Simulation summary

We ran PBEsol+D3(BJ) on GaGeBi (space group R-3m) and found that its N(E) within ~0.2 eV of EF is 0.188 states/eV per atom.